{"compound": "BaRh2GeP", "space_group": "I4mm", "method": "DFT (r2SCAN)", "formation energy per atom [eV/atom]": -1.0}
{"compound": "monoclinic Er2NCl3", "space_group": "#12", "method": "r²SCAN+rVV10", "formation energy per atom [eV/atom]": -2.5}
{"compound": "Ba2Rh2Ga3", "space_group": "C2/m", "method": "DFT (r2SCAN)", "formation energy per atom [eV/atom]": -0.6}
{"compound": "orthorhombic TaTi2C3", "space_group": "#62", "method": "DFT (r2SCAN)", "formation energy per atom [eV/atom]": -0.9}
{"compound": "Na3Y2MnSe6", "space_group": "C2/m", "method": "DFT (r2SCAN)", "formation energy per atom [eV/atom]": -1.6}
{"compound": "monoclinic InMgRbAs2", "space_group": "#12", "method": "r²SCAN+rVV10", "formation energy per atom [eV/atom]": -0.6}
{"compound": "tetragonal GaMn2Hf3", "space_group": "#123", "method": "DFT (r2SCAN)", "formation energy per atom [eV/atom]": -0.2}
{"compound": "rhombohedral RhCu3Ba2F12", "space_group": "#166", "method": "DFT (r2SCAN)", "formation energy per atom [eV/atom]": -2.5}